r²SCAN+rVV10 predicts that La<sub>5</sub>Ge<sub>2</sub>Sb<sub>2</sub> (Cmce) has a magnetic moment of 0.1 μB/atom.
r²SCAN+U gives Na<sub>2</sub>LiTiF<sub>6</sub> (P2<sub>1</sub>/c) a magnetic moment of 0.1 μB/atom.
r²SCAN+U predicts that CoInF6 (P-1) has a magnetic moment of 0.0 μB/atom.
r²SCAN+U+rVV10 gives CsHg<sub>2</sub>MnBr<sub>8</sub> (P-1) a magnetic moment of 0.3 μB/atom.
DFT-r2SCAN predicts that Ni<sub>2</sub>PdPt (Pmmm) has a magnetic moment of 0.6 μB/atom.
DFT-r2SCAN predicts that CdPdNpO<sub>6</sub> (P-31c) has a magnetic moment of 0.0 μB/atom.
DFT-r2SCAN predicts that BaCuCrSe<sub>3</sub> (P2<sub>1</sub>/m) has a magnetic moment of 0.0 μB/atom.
DFT-r2SCAN gives AgNi2VS4 (P-42m) a magnetic moment of 0.0 μB/atom.